Relaxed structures from a DFT study of these cases:
- a 2-atom Pt cluster on θ-TaN(0001), with a full layer of NH in the places of the next N
- a single Pt adatom on θ-TaN(0001), with a full layer of NH in the places of the next N
- a 3-atom Pt cluster on θ-TaN(0001), with a full layer of NH in the places of the next N
- a 4-atom Pt cluster on θ-TaN(0001), with a full layer of NH in the places of the next N
- a 5-atom Pt cluster on θ-TaN(0001), with a full layer of NH in the places of the next N
- a 6-atom Pt cluster on θ-TaN(0001), with a full layer of NH in the places of the next N

They can include metastable forms and reference structures, such as a clean host or a free molecule. Learned potentials proposed many of the starting structures, and made any amorphous part.

A slab (H12N48Pt2Ta48), relaxed in PBEsol with the first 36 atoms held:
110
Lattice="10.1499 0 0 -5.0749 8.79 0 0 0 29.4" pbc="T T F"
Ta 0 0 2
Ta 5.075 0 2
Ta 2.537 1.465 2
Ta 7.612 1.465 2
Ta 0 2.93 2
Ta 5.075 2.93 2
Ta -2.538 4.395 2
Ta 2.537 4.395 2
Ta 0 5.86 2
Ta 5.075 5.86 2
Ta -2.538 7.325 2
Ta 2.537 7.325 2
N 3.383 0 3.44
N 8.458 0 3.44
N 0.846 1.465 3.44
N 5.921 1.465 3.44
N -1.692 2.93 3.44
N 3.383 2.93 3.44
N 0.846 4.395 3.44
N 5.921 4.395 3.44
N -1.692 5.86 3.44
N 3.383 5.86 3.44
N -4.229 7.325 3.44
N 0.846 7.325 3.44
Ta 0 0 4.88
Ta 5.075 0 4.88
Ta 2.537 1.465 4.88
Ta 7.612 1.465 4.88
Ta 0 2.93 4.88
Ta 5.075 2.93 4.88
Ta -2.538 4.395 4.88
Ta 2.537 4.395 4.88
Ta 0 5.86 4.88
Ta 5.075 5.86 4.88
Ta -2.538 7.325 4.88
Ta 2.537 7.325 4.88
N 3.382 0 6.309
N 0.847 1.464 6.31
N 5.92 1.465 6.307
N -1.692 2.93 6.307
N 3.382 2.93 6.309
N 0.846 4.396 6.309
N 5.92 4.396 6.309
N -1.692 5.861 6.309
N 3.383 5.86 6.308
N -4.229 7.325 6.308
N 0.846 7.324 6.31
N 3.384 8.789 6.31
Ta 0 0.003 7.758
Ta 5.075 0.001 7.756
Ta 2.541 1.468 7.759
Ta 7.613 1.464 7.755
Ta -0.001 2.93 7.756
Ta 5.077 2.931 7.756
Ta 2.537 4.396 7.758
Ta 7.611 4.394 7.756
Ta -0.004 5.858 7.759
Ta 5.073 5.864 7.758
Ta -2.539 7.326 7.758
Ta 2.534 7.327 7.758
N 3.394 0.001 9.159
N 8.452 0.01 9.171
N 0.851 1.477 9.16
N 5.933 1.462 9.16
N 3.392 2.933 9.158
N 8.454 2.918 9.16
N 0.839 4.386 9.159
N 5.921 4.393 9.154
N -1.699 5.854 9.159
N 3.377 5.865 9.157
N -4.23 7.333 9.158
N 0.833 7.326 9.16
Ta 0.009 0.018 10.615
Ta 2.554 1.471 10.624
Ta 7.617 1.455 10.633
Ta 0.012 2.923 10.613
Ta 5.078 2.938 10.613
Ta 2.536 4.396 10.613
Ta 7.604 4.396 10.613
Ta -0.014 5.848 10.624
Ta 5.072 5.866 10.617
Ta -2.537 7.327 10.613
Ta 2.517 7.326 10.614
Ta 0 8.776 10.613
N 3.375 2.944 11.847
N 5.905 4.422 11.83
N -1.7 5.874 11.847
N 3.378 5.855 11.841
N -4.223 7.327 11.841
N 3.425 8.718 11.833
N 3.382 0.003 11.858
N 0.858 1.46 11.853
N 5.938 1.564 11.946
N 8.362 2.962 11.946
N 0.845 4.397 11.858
N 0.844 7.312 11.853
H 5.345 0.932 12.542
H -0.948 3.149 12.55
H 5.961 4.324 12.849
H 0.852 1.435 12.874
H 3.419 2.961 12.867
H 0.918 4.409 12.876
H -1.736 5.844 12.867
H 3.391 5.87 12.861
H 0.869 7.307 12.874
H 5.908 7.323 12.862
H -1.741 8.734 12.877
H 3.406 8.749 12.862
Pt 7.304 1.991 13.475
Pt 7.287 2 15.787

A slab (H12N48Pt2Ta48), relaxed in PBEsol with the first 36 atoms held:
110
Lattice="10.1499 0 0 -5.0749 8.79 0 0 0 29.4" pbc="T T F"
Ta 0 0 2
Ta 5.075 0 2
Ta 2.537 1.465 2
Ta 7.612 1.465 2
Ta 0 2.93 2
Ta 5.075 2.93 2
Ta -2.538 4.395 2
Ta 2.537 4.395 2
Ta 0 5.86 2
Ta 5.075 5.86 2
Ta -2.538 7.325 2
Ta 2.537 7.325 2
N 3.383 0 3.44
N 8.458 0 3.44
N 0.846 1.465 3.44
N 5.921 1.465 3.44
N -1.692 2.93 3.44
N 3.383 2.93 3.44
N 0.846 4.395 3.44
N 5.921 4.395 3.44
N -1.692 5.86 3.44
N 3.383 5.86 3.44
N -4.229 7.325 3.44
N 0.846 7.325 3.44
Ta 0 0 4.88
Ta 5.075 0 4.88
Ta 2.537 1.465 4.88
Ta 7.612 1.465 4.88
Ta 0 2.93 4.88
Ta 5.075 2.93 4.88
Ta -2.538 4.395 4.88
Ta 2.537 4.395 4.88
Ta 0 5.86 4.88
Ta 5.075 5.86 4.88
Ta -2.538 7.325 4.88
Ta 2.537 7.325 4.88
N 3.383 -0.001 6.309
N 8.459 0 6.309
N 0.846 1.464 6.31
N 5.921 1.465 6.311
N -1.693 2.931 6.31
N 3.385 2.929 6.307
N 0.846 4.395 6.306
N 5.92 4.395 6.309
N -1.693 5.862 6.307
N 3.384 5.859 6.307
N -4.23 7.325 6.311
N 0.845 7.325 6.307
Ta 2.538 7.324 7.748
Ta -0.002 0.003 7.762
Ta 5.076 0 7.758
Ta 2.539 1.463 7.758
Ta 7.617 1.465 7.761
Ta -0.001 2.929 7.755
Ta 5.077 2.929 7.76
Ta -2.539 4.396 7.759
Ta 2.538 4.392 7.754
Ta -0.002 5.859 7.754
Ta 5.075 5.862 7.758
Ta -2.54 7.327 7.761
N 8.463 0.015 9.138
N 3.384 5.851 9.145
N 0.838 7.322 9.146
N 0.841 1.46 9.159
N 5.941 1.463 9.17
N 3.391 2.926 9.155
N 8.454 2.923 9.157
N 0.844 4.393 9.151
N 5.915 4.402 9.16
N -1.698 5.866 9.156
N 5.909 7.34 9.171
N -1.682 8.789 9.161
Ta 2.556 1.464 10.611
Ta 0 2.936 10.597
Ta 5.083 2.932 10.617
Ta -2.547 4.415 10.612
Ta 2.535 4.385 10.611
Ta -0.006 5.855 10.61
Ta 5.067 5.861 10.615
Ta -2.54 7.335 10.617
Ta 2.525 7.293 10.584
Ta 0.007 8.785 10.615
Ta -0.006 0.029 10.674
Ta 7.643 1.479 10.666
N 3.389 0.004 11.844
N 0.899 1.53 11.83
N 5.896 1.461 11.846
N 3.392 2.935 11.839
N -1.671 3.007 11.831
N 0.849 4.4 11.837
N 5.923 4.4 11.845
N 3.384 5.836 11.831
N -1.69 5.871 11.84
N 0.829 7.317 11.831
N 5.932 7.293 11.847
N 3.291 8.642 11.779
H 3.365 5.922 12.849
H 0.91 7.344 12.849
H 3.415 0.012 12.863
H 5.966 1.435 12.867
H 0.812 1.502 12.857
H -1.656 2.899 12.853
H 3.393 2.932 12.859
H 0.839 4.38 12.857
H 5.915 4.423 12.865
H -1.692 5.871 12.86
H 5.876 7.341 12.869
Pt 8.847 0.449 13.492
Pt 9.042 0.942 15.827
H 3.905 8.306 16.354

A slab (H12N48Pt2Ta48), relaxed in PBEsol with the first 36 atoms held:
110
Lattice="10.1499 0 0 -5.0749 8.79 0 0 0 29.4" pbc="T T F"
Ta 0 0 2
Ta 5.075 0 2
Ta 2.537 1.465 2
Ta 7.612 1.465 2
Ta 0 2.93 2
Ta 5.075 2.93 2
Ta -2.538 4.395 2
Ta 2.537 4.395 2
Ta 0 5.86 2
Ta 5.075 5.86 2
Ta -2.538 7.325 2
Ta 2.537 7.325 2
N 3.383 0 3.44
N 8.458 0 3.44
N 0.846 1.465 3.44
N 5.921 1.465 3.44
N -1.692 2.93 3.44
N 3.383 2.93 3.44
N 0.846 4.395 3.44
N 5.921 4.395 3.44
N -1.692 5.86 3.44
N 3.383 5.86 3.44
N -4.229 7.325 3.44
N 0.846 7.325 3.44
Ta 0 0 4.88
Ta 5.075 0 4.88
Ta 2.537 1.465 4.88
Ta 7.612 1.465 4.88
Ta 0 2.93 4.88
Ta 5.075 2.93 4.88
Ta -2.538 4.395 4.88
Ta 2.537 4.395 4.88
Ta 0 5.86 4.88
Ta 5.075 5.86 4.88
Ta -2.538 7.325 4.88
Ta 2.537 7.325 4.88
N 3.383 0 6.307
N 8.458 0 6.31
N 0.845 1.465 6.309
N 5.922 1.465 6.309
N -1.692 2.93 6.31
N 3.383 2.931 6.307
N 0.845 4.395 6.308
N 5.92 4.395 6.309
N -1.693 5.86 6.307
N 3.383 5.86 6.31
N -4.23 7.324 6.308
N 0.846 7.324 6.31
Ta 5.078 0.001 7.755
Ta 10.147 0.002 7.755
Ta 2.539 1.466 7.755
Ta 7.61 1.464 7.763
Ta -0.003 2.928 7.758
Ta 5.076 2.93 7.756
Ta 2.536 4.396 7.756
Ta 7.611 4.393 7.757
Ta -0.001 5.859 7.757
Ta 5.073 5.862 7.756
Ta -2.538 7.327 7.755
Ta 2.535 7.328 7.761
N 8.443 0.014 9.147
N 5.932 1.462 9.149
N 3.39 0.003 9.153
N 0.851 1.466 9.15
N 3.385 2.934 9.151
N 8.449 2.911 9.168
N 0.839 4.389 9.159
N 5.919 4.399 9.152
N -1.697 5.858 9.155
N 3.376 5.87 9.161
N -4.23 7.327 9.151
N 0.854 7.324 9.155
Ta 0.024 0.018 10.614
Ta 2.557 1.468 10.61
Ta 0.006 2.917 10.609
Ta 5.069 2.94 10.621
Ta 2.522 4.394 10.61
Ta 7.6 4.394 10.606
Ta -0.017 5.844 10.611
Ta 5.075 5.867 10.608
Ta -2.538 7.329 10.614
Ta 0.006 8.789 10.603
Ta 7.621 1.435 10.702
Ta 2.517 7.326 10.67
N 0.878 1.473 11.834
N 5.814 1.489 11.806
N 3.366 2.94 11.834
N -1.652 3.003 11.828
N 0.84 4.391 11.839
N 5.929 4.418 11.841
N 3.417 5.797 11.836
N -1.705 5.858 11.835
N 0.788 7.29 11.832
N 5.932 7.297 11.832
N 3.501 8.686 11.797
N -1.697 8.788 11.834
H 3.433 0.008 12.854
H 0.841 1.409 12.852
H 3.397 2.943 12.854
H 8.437 2.959 12.854
H 0.844 4.388 12.859
H 5.932 4.426 12.863
H -1.706 5.85 12.854
H 3.442 5.859 12.863
H 0.871 7.347 12.857
H 5.816 7.314 12.851
Pt 6.639 1.405 13.491
Pt 3.108 8.239 13.727
H 4.043 7.117 14.348
H 3.02 8.458 15.29

A slab (H12N48Pt2Ta48), relaxed in PBEsol with the first 36 atoms held:
110
Lattice="10.1499 0 0 -5.0749 8.79 0 0 0 29.4" pbc="T T F"
Ta 0 0 2
Ta 5.075 0 2
Ta 2.537 1.465 2
Ta 7.612 1.465 2
Ta 0 2.93 2
Ta 5.075 2.93 2
Ta -2.538 4.395 2
Ta 2.537 4.395 2
Ta 0 5.86 2
Ta 5.075 5.86 2
Ta -2.538 7.325 2
Ta 2.537 7.325 2
N 3.383 0 3.44
N 8.458 0 3.44
N 0.846 1.465 3.44
N 5.921 1.465 3.44
N -1.692 2.93 3.44
N 3.383 2.93 3.44
N 0.846 4.395 3.44
N 5.921 4.395 3.44
N -1.692 5.86 3.44
N 3.383 5.86 3.44
N -4.229 7.325 3.44
N 0.846 7.325 3.44
Ta 0 0 4.88
Ta 5.075 0 4.88
Ta 2.537 1.465 4.88
Ta 7.612 1.465 4.88
Ta 0 2.93 4.88
Ta 5.075 2.93 4.88
Ta -2.538 4.395 4.88
Ta 2.537 4.395 4.88
Ta 0 5.86 4.88
Ta 5.075 5.86 4.88
Ta -2.538 7.325 4.88
Ta 2.537 7.325 4.88
N 0.845 1.464 6.308
N 5.921 1.465 6.308
N -1.692 2.93 6.307
N 3.383 2.93 6.306
N 0.846 4.395 6.308
N 5.92 4.396 6.308
N -1.692 5.86 6.307
N 3.382 5.862 6.312
N 0.849 7.324 6.312
N 5.92 7.325 6.309
N -1.692 8.789 6.307
N 3.382 8.789 6.312
Ta 5.079 -0.001 7.759
Ta 2.537 1.463 7.753
Ta 7.611 1.464 7.758
Ta -0.003 2.928 7.753
Ta 5.074 2.931 7.755
Ta -2.539 4.396 7.755
Ta 2.536 4.396 7.756
Ta 0.002 5.86 7.759
Ta 5.072 5.862 7.758
Ta -2.535 7.325 7.757
Ta 2.54 7.324 7.773
Ta 5.071 8.788 7.755
N 3.381 2.924 9.149
N 0.841 1.456 9.15
N 5.917 1.468 9.152
N -1.693 2.933 9.152
N 0.838 4.389 9.152
N 5.916 4.398 9.152
N -1.688 5.864 9.156
N 3.375 5.871 9.173
N -4.226 7.335 9.157
N 0.873 7.326 9.18
N -1.683 8.788 9.155
N 3.372 8.774 9.17
Ta 5.086 0.007 10.605
Ta 2.533 1.454 10.607
Ta 7.607 1.49 10.609
Ta -0.006 2.922 10.61
Ta 5.072 2.936 10.614
Ta -2.54 4.403 10.611
Ta 2.521 4.375 10.595
Ta 0.008 5.852 10.61
Ta 5.082 5.866 10.606
Ta -2.539 7.327 10.616
Ta -5.06 8.788 10.615
Ta 2.558 7.334 10.716
N 3.384 0.003 11.834
N 5.896 1.484 11.828
N 3.369 2.914 11.833
N -1.689 2.963 11.839
N 0.844 4.384 11.836
N 5.926 4.402 11.837
N -1.69 5.86 11.836
N -4.22 7.325 11.848
N 0.77 7.324 11.836
N 0.853 1.475 11.851
N 3.453 5.686 11.899
N 8.4 0.164 11.987
H 9.396 0.22 12.448
H 3.417 0.002 12.854
H 5.982 1.383 12.856
H 0.888 1.506 12.873
H -1.672 2.936 12.863
H 3.357 2.905 12.855
H 0.887 4.441 12.856
H 5.922 4.423 12.859
H 3.638 5.125 12.869
H -1.665 5.86 12.856
H 0.829 7.329 12.865
H 5.833 7.295 12.869
Pt 3.094 6.736 13.557
Pt 7.883 0.354 13.908

A slab (H12N48Pt2Ta48), relaxed in PBEsol with the first 36 atoms held:
110
Lattice="10.1499 0 0 -5.0749 8.79 0 0 0 29.4" pbc="T T F"
Ta 0 0 2
Ta 5.075 0 2
Ta 2.537 1.465 2
Ta 7.612 1.465 2
Ta 0 2.93 2
Ta 5.075 2.93 2
Ta -2.538 4.395 2
Ta 2.537 4.395 2
Ta 0 5.86 2
Ta 5.075 5.86 2
Ta -2.538 7.325 2
Ta 2.537 7.325 2
N 3.383 0 3.44
N 8.458 0 3.44
N 0.846 1.465 3.44
N 5.921 1.465 3.44
N -1.692 2.93 3.44
N 3.383 2.93 3.44
N 0.846 4.395 3.44
N 5.921 4.395 3.44
N -1.692 5.86 3.44
N 3.383 5.86 3.44
N -4.229 7.325 3.44
N 0.846 7.325 3.44
Ta 0 0 4.88
Ta 5.075 0 4.88
Ta 2.537 1.465 4.88
Ta 7.612 1.465 4.88
Ta 0 2.93 4.88
Ta 5.075 2.93 4.88
Ta -2.538 4.395 4.88
Ta 2.537 4.395 4.88
Ta 0 5.86 4.88
Ta 5.075 5.86 4.88
Ta -2.538 7.325 4.88
Ta 2.537 7.325 4.88
N 3.383 0.001 6.309
N 8.46 0 6.312
N 0.845 1.464 6.312
N 5.922 1.465 6.308
N -1.692 2.929 6.309
N 3.383 2.929 6.308
N 0.845 4.394 6.308
N 5.92 4.395 6.307
N -1.693 5.86 6.307
N 3.383 5.86 6.308
N 0.846 7.324 6.306
N 5.918 7.328 6.312
Ta 5.076 0 7.755
Ta 10.147 0.002 7.773
Ta 2.537 1.464 7.758
Ta 7.616 1.464 7.758
Ta 0 2.926 7.756
Ta 5.077 2.929 7.755
Ta -2.539 4.397 7.756
Ta 2.537 4.391 7.754
Ta -0.002 5.859 7.753
Ta 5.073 5.862 7.759
Ta -2.541 7.328 7.759
Ta 2.539 7.324 7.755
N 0.841 7.32 9.149
N 8.472 -0.001 9.174
N 0.837 1.447 9.17
N 5.926 1.463 9.152
N -1.686 2.938 9.158
N 3.386 2.931 9.152
N 0.84 4.386 9.151
N 5.921 4.401 9.156
N 3.382 5.85 9.152
N -1.699 5.867 9.154
N -4.243 7.35 9.18
N -1.688 8.788 9.152
Ta 5.082 -0.001 10.613
Ta 2.564 1.472 10.61
Ta 7.614 1.474 10.608
Ta -0.011 2.942 10.617
Ta 5.084 2.932 10.611
Ta -2.536 4.396 10.614
Ta 2.532 4.386 10.611
Ta -0.009 5.851 10.606
Ta 5.063 5.864 10.61
Ta -2.537 7.338 10.605
Ta 2.527 7.3 10.593
Ta -0.003 0.028 10.716
N 5.923 1.472 11.837
N 8.45 2.942 11.846
N 3.412 2.95 11.839
N 5.92 4.397 11.836
N -1.69 5.863 11.833
N 3.374 5.854 11.836
N -4.193 7.261 11.835
N 0.839 7.304 11.833
N -1.662 8.778 11.829
N 0.851 4.406 11.853
N 3.201 8.758 11.894
N 1.024 1.499 11.992
H 0.597 2.403 12.445
H 3.287 0.007 12.856
H 5.942 1.475 12.859
H 8.458 2.854 12.868
H 3.379 2.951 12.863
H 5.91 4.419 12.856
H 0.86 4.458 12.874
H -1.709 5.89 12.853
H 3.402 5.922 12.856
H -4.22 7.321 12.864
H 0.837 7.291 12.855
H 2.642 8.582 12.882
Pt 9.352 0.208 13.55
Pt 1.442 1.138 13.913

A slab (H12N48Pt2Ta48, net moment 2.3 μB), relaxed in r2SCAN+rVV10 with the first 36 atoms held:
110
Lattice="10.1499 0 0 -5.0749 8.79 0 0 0 29.4" pbc="T T F"
Ta 0 0 2
Ta 5.075 0 2
Ta 2.537 1.465 2
Ta 7.612 1.465 2
Ta 0 2.93 2
Ta 5.075 2.93 2
Ta -2.538 4.395 2
Ta 2.537 4.395 2
Ta 0 5.86 2
Ta 5.075 5.86 2
Ta -2.538 7.325 2
Ta 2.537 7.325 2
N 3.383 0 3.44
N 8.458 0 3.44
N 0.846 1.465 3.44
N 5.921 1.465 3.44
N -1.692 2.93 3.44
N 3.383 2.93 3.44
N 0.846 4.395 3.44
N 5.921 4.395 3.44
N -1.692 5.86 3.44
N 3.383 5.86 3.44
N -4.229 7.325 3.44
N 0.846 7.325 3.44
Ta 0 0 4.88
Ta 5.075 0 4.88
Ta 2.537 1.465 4.88
Ta 7.612 1.465 4.88
Ta 0 2.93 4.88
Ta 5.075 2.93 4.88
Ta -2.538 4.395 4.88
Ta 2.537 4.395 4.88
Ta 0 5.86 4.88
Ta 5.075 5.86 4.88
Ta -2.538 7.325 4.88
Ta 2.537 7.325 4.88
N 3.383 0.001 6.316
N 0.846 1.464 6.315
N 5.92 1.464 6.315
N -1.692 2.93 6.314
N 3.383 2.93 6.316
N 0.846 4.395 6.316
N 5.921 4.395 6.315
N -1.692 5.86 6.315
N 3.383 5.86 6.317
N -4.23 7.327 6.316
N 0.846 7.325 6.315
N 3.383 8.789 6.315
Ta 5.077 0 7.769
Ta 10.147 0.002 7.773
Ta 2.537 1.465 7.772
Ta 7.615 1.462 7.764
Ta 0.001 2.925 7.763
Ta 5.077 2.93 7.769
Ta -2.538 4.396 7.767
Ta 2.537 4.392 7.769
Ta 0 5.859 7.769
Ta 5.073 5.863 7.768
Ta -2.538 7.329 7.768
Ta 2.538 7.324 7.772
N 3.382 0.006 9.176
N 0.844 1.455 9.178
N 5.928 1.467 9.171
N -1.69 2.93 9.171
N 3.385 2.926 9.181
N 0.84 4.386 9.172
N 5.923 4.398 9.175
N -1.694 5.861 9.175
N 3.379 5.862 9.175
N -4.237 7.341 9.179
N 0.851 7.322 9.18
N 3.386 8.786 9.18
Ta 5.099 0.017 10.643
Ta 7.628 1.481 10.628
Ta -0.009 2.935 10.634
Ta 5.096 2.915 10.637
Ta -2.526 4.379 10.638
Ta 2.512 4.377 10.644
Ta 0.005 5.835 10.638
Ta 5.057 5.882 10.633
Ta -2.548 7.354 10.63
Ta 10.132 0.023 10.665
Ta 2.545 1.474 10.655
Ta 2.534 7.308 10.656
N -4.207 7.287 11.838
N 5.927 1.467 11.884
N -1.696 2.937 11.876
N 3.416 2.952 11.874
N 0.844 4.397 11.882
N 5.918 4.412 11.854
N 3.391 5.821 11.864
N -1.702 5.875 11.853
N 0.812 7.31 11.87
N -1.659 8.763 11.858
N 0.93 1.404 12.036
N 3.313 8.728 12.023
H 7.636 0.508 12.491
H 0.482 2.273 12.469
H 5.838 1.517 12.893
H 8.439 2.91 12.89
H 3.417 2.987 12.888
H 0.853 4.44 12.894
H 5.9 4.455 12.866
H -1.724 5.909 12.865
H 3.453 5.868 12.875
H -4.215 7.299 12.858
H 0.796 7.311 12.883
H -1.73 8.71 12.873
Pt 4.109 8.634 13.874
Pt 1.24 0.953 13.951

A slab (H12N48Pt2Ta48), relaxed in RPBE with the first 36 atoms held:
110
Lattice="10.1499 0 0 -5.0749 8.79 0 0 0 29.4" pbc="T T F"
Ta 0 0 2
Ta 5.075 0 2
Ta 2.537 1.465 2
Ta 7.612 1.465 2
Ta 0 2.93 2
Ta 5.075 2.93 2
Ta -2.538 4.395 2
Ta 2.537 4.395 2
Ta 0 5.86 2
Ta 5.075 5.86 2
Ta -2.538 7.325 2
Ta 2.537 7.325 2
N 3.383 0 3.44
N 8.458 0 3.44
N 0.846 1.465 3.44
N 5.921 1.465 3.44
N -1.692 2.93 3.44
N 3.383 2.93 3.44
N 0.846 4.395 3.44
N 5.921 4.395 3.44
N -1.692 5.86 3.44
N 3.383 5.86 3.44
N -4.229 7.325 3.44
N 0.846 7.325 3.44
Ta 0 0 4.88
Ta 5.075 0 4.88
Ta 2.537 1.465 4.88
Ta 7.612 1.465 4.88
Ta 0 2.93 4.88
Ta 5.075 2.93 4.88
Ta -2.538 4.395 4.88
Ta 2.537 4.395 4.88
Ta 0 5.86 4.88
Ta 5.075 5.86 4.88
Ta -2.538 7.325 4.88
Ta 2.537 7.325 4.88
N 3.384 0.001 6.337
N 8.458 -0.001 6.337
N 0.846 1.465 6.337
N 5.92 1.464 6.336
N -1.692 2.93 6.335
N 3.383 2.93 6.337
N 0.846 4.395 6.337
N 5.92 4.395 6.334
N -1.692 5.861 6.334
N 3.381 5.86 6.337
N -4.231 7.327 6.335
N 0.846 7.326 6.337
Ta 5.076 0 7.816
Ta 10.148 0.001 7.817
Ta 2.537 1.464 7.819
Ta 7.613 1.463 7.808
Ta 0.001 2.927 7.808
Ta 5.074 2.931 7.814
Ta -2.54 4.399 7.809
Ta 2.536 4.393 7.815
Ta -0.001 5.861 7.814
Ta 5.072 5.863 7.812
Ta -2.539 7.329 7.812
Ta 2.538 7.324 7.819
N 3.384 0.005 9.243
N 0.844 1.46 9.244
N 5.931 1.467 9.239
N -1.692 2.93 9.235
N 3.382 2.926 9.249
N 0.838 4.386 9.238
N 5.918 4.402 9.237
N -1.697 5.866 9.237
N 3.376 5.861 9.243
N -4.236 7.338 9.243
N 0.849 7.324 9.249
N 3.385 8.788 9.243
Ta 5.096 0.002 10.734
Ta 10.129 0.029 10.746
Ta 7.622 1.486 10.72
Ta -0.017 2.935 10.72
Ta 5.084 2.93 10.723
Ta -2.542 4.403 10.72
Ta 2.525 4.375 10.733
Ta -0.006 5.853 10.723
Ta 5.064 5.872 10.714
Ta -2.545 7.341 10.713
Ta 2.54 1.464 10.76
Ta 2.537 7.315 10.762
N 5.929 7.302 11.946
N 5.919 1.471 11.999
N 3.411 2.944 11.991
N -1.704 2.951 11.981
N 0.841 4.402 11.997
N 5.919 4.399 11.97
N 3.385 5.82 11.98
N -1.696 5.865 11.97
N 0.816 7.308 11.992
N -1.662 8.768 11.979
N 0.913 1.406 12.164
N 3.368 8.714 12.167
H 7.721 0.605 12.567
H 0.571 2.337 12.578
H 5.854 1.521 13.015
H 8.445 2.935 13
H 3.425 2.968 13.009
H 5.911 4.426 12.987
H 0.836 4.461 13.014
H -1.715 5.888 12.987
H 3.434 5.855 12.997
H 0.789 7.3 13.009
H 5.91 7.337 12.969
H -1.714 8.738 12.997
Pt 3.857 8.494 14.135
Pt 0.967 0.93 14.152

A slab (H12N48Pt2Ta48, net moment 2.5 μB), relaxed in r2SCAN+rVV10 with the first 36 atoms held:
110
Lattice="10.1499 0 0 -5.0749 8.79 0 0 0 29.4" pbc="T T F"
Ta 0 0 2
Ta 5.075 0 2
Ta 2.537 1.465 2
Ta 7.612 1.465 2
Ta 0 2.93 2
Ta 5.075 2.93 2
Ta -2.538 4.395 2
Ta 2.537 4.395 2
Ta 0 5.86 2
Ta 5.075 5.86 2
Ta -2.538 7.325 2
Ta 2.537 7.325 2
N 3.383 0 3.44
N 8.458 0 3.44
N 0.846 1.465 3.44
N 5.921 1.465 3.44
N -1.692 2.93 3.44
N 3.383 2.93 3.44
N 0.846 4.395 3.44
N 5.921 4.395 3.44
N -1.692 5.86 3.44
N 3.383 5.86 3.44
N -4.229 7.325 3.44
N 0.846 7.325 3.44
Ta 0 0 4.88
Ta 5.075 0 4.88
Ta 2.537 1.465 4.88
Ta 7.612 1.465 4.88
Ta 0 2.93 4.88
Ta 5.075 2.93 4.88
Ta -2.538 4.395 4.88
Ta 2.537 4.395 4.88
Ta 0 5.86 4.88
Ta 5.075 5.86 4.88
Ta -2.538 7.325 4.88
Ta 2.537 7.325 4.88
N 3.382 0 6.315
N 0.846 1.464 6.317
N 5.921 1.465 6.313
N -1.692 2.93 6.313
N 3.382 2.93 6.316
N 0.846 4.396 6.315
N 5.92 4.396 6.315
N -1.691 5.861 6.316
N 3.382 5.86 6.315
N -4.229 7.326 6.315
N 0.846 7.324 6.317
N 3.384 8.789 6.317
Ta 0 0.004 7.769
Ta 5.075 0.001 7.768
Ta 2.542 1.467 7.771
Ta 7.612 1.466 7.767
Ta -0.001 2.93 7.768
Ta 5.077 2.93 7.767
Ta 2.537 4.395 7.77
Ta 7.611 4.393 7.767
Ta -0.004 5.857 7.771
Ta 5.073 5.862 7.769
Ta -2.538 7.325 7.77
Ta 2.534 7.326 7.769
N 3.395 0 9.177
N 8.45 0.014 9.188
N 0.849 1.476 9.177
N 5.931 1.461 9.178
N 3.392 2.933 9.175
N 8.456 2.919 9.178
N 0.84 4.385 9.177
N 5.921 4.395 9.169
N -1.698 5.854 9.175
N 3.378 5.862 9.176
N -4.229 7.33 9.176
N 0.835 7.328 9.177
Ta 0.003 0.027 10.639
Ta 0.012 2.92 10.636
Ta 5.082 2.94 10.638
Ta 2.541 4.383 10.638
Ta 7.6 4.393 10.638
Ta 5.078 5.855 10.639
Ta -2.529 7.315 10.638
Ta 2.512 7.335 10.639
Ta 0.002 8.774 10.636
Ta 2.562 1.482 10.65
Ta 7.617 1.457 10.652
Ta -0.027 5.847 10.65
N 3.372 0.001 11.881
N 0.86 1.455 11.874
N 3.379 2.942 11.877
N 0.85 4.405 11.881
N 5.902 4.427 11.858
N -1.701 5.869 11.877
N 3.375 5.869 11.861
N -4.233 7.337 11.861
N 0.848 7.308 11.874
N 3.419 8.728 11.859
N 5.928 1.556 11.979
N 8.376 2.969 11.978
H 5.326 1.037 12.631
H -1.024 3.231 12.631
H 0.846 1.42 12.886
H 3.411 2.962 12.889
H 0.926 4.426 12.891
H 5.939 4.363 12.87
H -1.733 5.852 12.889
H 3.387 5.889 12.873
H 0.884 7.303 12.886
H 5.894 7.335 12.873
H -1.759 8.737 12.891
H 3.43 8.708 12.875
Pt 7.281 2.037 13.547
Pt 7.287 2.014 15.862
